{"compound": "IrSnCuS4", "space_group": "P4122, #91", "method": "r2SCAN+rVV10", "magnetic moment [μB/atom]": 0.0}
{"compound": "cubic perovskite lanthanum aluminium oxide", "method": "r2SCAN", "remark": "without LO-TO splitting", "highest zone-center phonon [cm-1]": 664}
{"compound": "TiGa4O8", "space_group": "C2/m, #12", "method": "HSE06", "lattice thermal conductivity in its best direction at 300 K by the Boltzmann equation in HSE06 [W/(m K)]": 16.79, "rise in the lattice thermal conductivity in HSE06 at 300 K with one isotope of each element [%]": 0.71}
{"compound": "Zn2HgMg2Se5", "space_group": "I-4m2, #119", "method": "derived from AMSET without the carriers' screening of phonons (r2SCAN's bands fitted to HSE06's, with spin-orbit coupling), and from the phonons' Boltzmann equation (r2SCAN+rVV10)", "peak figure of merit with holes at 600 K for the lattice scaled from 300 K": 0.248}
{"compound": "Bi2OSe2", "space_group": "C2/m, #12", "method": "r2SCAN+rVV10", "formation energy [eV/atom]": -0.7}
{"compound": "Cu2InAlS4", "space_group": "I-4", "method": "r2SCAN", "electronic permittivity by r2SCAN": 6.92}
{"compound": "Zn4SrGe2", "space_group": "Cmmm, #65", "system": "(131) face", "method": "r2SCAN", "surface energy [J/m2]": 0.7}
{"compound": "ZnPrCa2", "space_group": "I4/mmm, #139", "system": "(001) face", "method": "r2SCAN+rVV10", "surface energy [J/m2]": 0.6}
{"compound": "Mg3Te2Se", "space_group": "Cc, #9", "method": "AMSET without the carriers' screening of phonons (r2SCAN's bands fitted to HSE06's, with spin-orbit coupling)", "mobility of electrons at 600 K by AMSET [cm²/(V s)]": 81, "peak power factor with electrons at 600 K by AMSET [μW/(cm K²)]": 5.5, "Seebeck coefficient with 10¹⁹ electrons per cm³ at 600 K by AMSET [μV/K]": -193, "peak figure of merit with electrons at 600 K for an assumed lattice": 0.19, "mobility of electrons at 600 K by AMSET along the second-best axis [cm²/(V s)]": 79, "rate at which polar phonons scatter electrons in the pure crystal at 600 K [per ps]": 98.6}
{"compound": "Al3AgAs2Te2", "space_group": "P-4m2, #115", "method": "r2SCANh", "calculated band gap [eV]": 1.7}
{"compound": "Ti3GeO8", "space_group": "C222", "system": "gap: HSE06, wavelength: 589, thickness: 500", "method": "r2SCAN with independent particles and HSE06's gap, at 589 nm", "refractive index at 589 nm, if that lies below the direct gap": 2.276, "birefringence at 589 nm, if that lies below the direct gap": 0.010}
{"compound": "MgPb2O3", "space_group": "Pnma, #62", "method": "r2SCAN", "formation energy [eV/atom]": -1.7}
{"compound": "polar Dion–Jacobson phase Nb2NdCsO7", "method": "HSEsol", "remark": "4f moments left out", "magnetic moment [μB/atom]": 0.0}
{"compound": "Al3CuSc2", "space_group": "R-3m, #166", "method": "r2SCAN", "density [g/cm³]": 3.81, "energy above competing phases [meV/atom]": -7, "cohesive energy [eV/atom]": 4.31, "states at Fermi level [per eV per atom]": 0.66}
{"compound": "ThCr2Si2-type Ni2SmAs2", "system": "(001) face, no spin", "method": "r2SCAN", "surface energy [J/m2]": 1.1}
{"compound": "Nb3Sr5O13", "space_group": "P63/m, #176", "method": "r2SCAN", "magnetic moment [μB/atom]": 0.0}
{"compound": "sillenite-type Bi12GeO20", "method": "HSE06", "calculated band gap [eV]": 3.6, "experiment": "optical gap 3.0 eV (absorption edge, approximate)"}
{"compound": "Mg2GaPN4", "space_group": "Pmn21", "method": "r2SCAN", "electronic permittivity": 4.36, "lowest optical vibration at Γ [cm⁻¹]": 156, "highest vibration at Γ, with the longitudinal shift [cm⁻¹]": 1023, "mean frequency of the polar vibrations [cm⁻¹]": 468}
{"compound": "Cd2Ge2As3P", "space_group": "C2", "method": "an optimally tuned hybrid (PBE-based)", "tuned share of exact exchange at short range [%]": 23.0, "spread of the Wannier function that it's tuned on [Å²]": 3.98}
{"compound": "Ni7Sr3N4", "space_group": "Immm, #71", "method": "r2SCAN", "magnetic moment [μB/atom]": 0.0}
{"compound": "SrLiSb", "space_group": "Pnma, #62", "method": "G₀W₀@r2SCAN, with spin-orbit coupling where it matters, at 300 K", "density-of-states mass of the holes by G0W0 [mₑ]": 0.34}
{"compound": "Zn2BaO3", "space_group": "Immm, #71", "method": "ensemble Monte Carlo (on r2SCAN's valleys corrected by HSE06)", "maximum drift velocity of electrons [10⁷ cm/s]": 1.96, "field at which electrons reach 90% of their maximum velocity [kV/cm]": 330, "electron mobility along the field by Monte Carlo [cm²/(V s)]": 120, "mean energy of electrons at 300 kV/cm [eV]": 0.149, "mean velocity of electrons over their first 50 nm at 300 kV/cm [10⁷ cm/s]": 1.59, "drift velocity of electrons at 300 kV/cm [10⁷ cm/s]": 1.65}
{"compound": "CaGe4O9", "space_group": "C2, #5", "method": "r2SCANh", "electronic permittivity": 3.15, "lowest optical vibration at Γ [cm⁻¹]": 104, "highest vibration at Γ, with the longitudinal shift [cm⁻¹]": 959}
{"compound": "triclinic nickel(II) metavanadate", "method": "r2SCAN", "calculated band gap [eV]": 1.7}
{"compound": "BiYO3", "space_group": "R3c, #161", "system": "(10-10) face", "method": "r2SCAN", "surface energy [J/m2]": 0.9}
{"compound": "Pt3LaSi", "space_group": "P4mm, #99", "method": "linear response in r2SCAN", "electron-phonon coupling λ in r2SCAN": 0.57}
{"compound": "BaK2O2", "space_group": "P-3m1, #164", "method": "Boltzmann equation in r2SCAN", "mean width of the phonons, as a share of their frequency, at 300 K by the Boltzmann equation in r2SCAN [%]": 15.13}
{"compound": "ilmenite-type MnZnO3", "method": "r2SCAN+rVV10", "remark": "the magnetic order is undecided", "largest atomic moment [μB]": 2.51, "magnetisation [T]": 0.73, "lead of parallel spins over the best other order [meV per magnetic atom]": 0.0}
{"compound": "Fe4MnSi3", "space_group": "Im-3m, #229", "system": "(110) face", "method": "r2SCAN", "surface energy [J/m2]": 2.2}
{"compound": "GaMg6Ge2", "space_group": "P-62m, #189", "system": "wavelength: 1240, thickness: 10", "method": "r2SCAN+rVV10", "least plasma energy over polarisations [eV]": 2.78, "ratio of the second-greatest to the greatest of the three principal plasma energies": 0.44, "reflectance at 1240 nm [%]": 62, "plasmonic quality −ε1/ε2 at 1240 nm": 0.00, "lightness L*": 84, "redness a*": -5}
{"compound": "BeAg2GeSe4", "space_group": "I-4, #82", "method": "HSE06", "lattice thermal conductivity in its best direction at 300 K by the Boltzmann equation in HSE06 [W/(m K)]": 1.23}
{"compound": "Sn3Te", "space_group": "P4/mmm, #123", "method": "r2SCAN+rVV10", "width of the hyperbolic range of photon energy [eV]": 0.00, "chroma C*": 1, "lightness L*": 91, "redness a*": 0.00, "yellowness b*": -1, "least plasma energy over polarisations [eV]": 6.40}